rev-vdW-DF2 predicts that trigonal Mo3Se2Te6W (P3m1) (uniaxially strained by -3% along [1-100]) has an a of 3.405 angstrom, a cell parameter along the c axis of 27.76 angstrom, a volumetric mass density of 8.163 g/cm^3, an average nearest-neighbor distance of 2.652 angstrom, a d_min(Te–first shell) of 2.700 angstrom and a maximum first-shell bond length around tellurium of 2.732 angstrom.

PBEsol predicts that tetragonal F4KMgNa (I4mm) (-1.2% biaxial strain parallel to (001)) has an a of 3.875 angstrom, a cell parameter along the c axis of 12.60 angstrom, a volumetric mass density of 2.849 g/cm^3, an average nearest-neighbor distance of 2.099 angstrom, a d_min(K–first shell) of 2.442 angstrom and a maximum first-shell bond length around potassium of 2.745 angstrom.

PBEsol predicts that tetragonal AgGaSn (I4mm) (+2% biaxial strain parallel to (001)) has an a of 3.195 angstrom, a cell parameter along the c axis of 11.83 angstrom, a volumetric mass density of 8.145 g/cm^3, an average nearest-neighbor distance of 2.883 angstrom, a d_min(Ga–first shell) of 2.790 angstrom and a maximum first-shell bond length around gallium of 3.195 angstrom.

PBEsol predicts that orthorhombic Mo2Ta2W (Fmmm) (uniaxially strained by +0.8% along [001]) has an a of 3.180 angstrom, a b of 4.538 angstrom, a cell parameter along the c axis of 22.54 angstrom, a volumetric mass density of 15.06 g/cm^3, an average nearest-neighbor distance of 2.734 angstrom and a d_min(Mo–first shell) of 2.678 angstrom.

PBE+D3(BJ) predicts that hexagonal PbTe2Zn (P-6m2) (P = 2 GPa) has an a of 4.233 angstrom, a cell parameter along the c axis of 16.98 angstrom, a volumetric mass density of 6.650 g/cm^3, an average nearest-neighbor distance of 2.775 angstrom, a d_min(Zn–first shell) of 2.561 angstrom and a maximum first-shell bond length around zinc of 2.561 angstrom.

PBEsol gives L10 iron palladium ((001)-layered antiferromagnetic order) an a of 2.693 angstrom, a cell parameter along the c axis of 3.634 angstrom, a volumetric mass density of 10.22 g/cm^3 and an average nearest-neighbor distance of 2.632 angstrom. In experiments on FePd (L1_0, P4/mmm), a = 2.73, c = 3.73 Å (small primitive tetragonal cell).

PBE predicts that orthorhombic GeHfO8Sn2 (Imm2) has an a of 6.713 angstrom, a b of 6.747 angstrom, a cell parameter along the c axis of 6.319 angstrom, a volumetric mass density of 7.155 g/cm^3 and an average nearest-neighbor distance of 1.991 angstrom.

PBE gives rhombohedral CHfNZr (R3m) (-2% biaxial strain parallel to (0001)) an a of 3.204 angstrom, a cell parameter along the c axis of 16.24 angstrom, a volumetric mass density of 10.21 g/cm^3, an average nearest-neighbor distance of 2.278 angstrom, a d_min(Hf–first shell) of 2.266 angstrom and a maximum first-shell bond length around hafnium of 2.285 angstrom.

PBE gives orthorhombic gallium niobate (Cmmm) (+1% biaxial strain parallel to (001)) an a of 6.612 angstrom, a b of 6.868 angstrom, a cell parameter along the c axis of 3.024 angstrom, a volumetric mass density of 5.481 g/cm^3, an average nearest-neighbor distance of 1.996 angstrom and a d_min(O–first shell) of 1.994 angstrom.

PBEsol predicts that LiCaP (P-62m) (-1% biaxial strain in the (0001) plane) has an a of 6.840 angstrom, a cell parameter along the c axis of 4.127 angstrom, a volumetric mass density of 2.323 g/cm^3, an average nearest-neighbor distance of 2.724 angstrom, a d_min(Li–first shell) of 2.622 angstrom and a maximum first-shell bond length around lithium of 3.251 angstrom.

PBE+U gives trigonal Gd4Mn2P5 (P-3m1) an a of 3.958 angstrom and a cell parameter along the c axis of 16.66 angstrom.

PBE predicts that orthorhombic Fe2Mn (Fmmm) has an a of 2.796 angstrom, a b of 3.985 angstrom, a cell parameter along the c axis of 12.06 angstrom, a volumetric mass density of 8.233 g/cm^3, an average nearest-neighbor distance of 2.434 angstrom and a d_min(Fe–first shell) of 2.434 angstrom.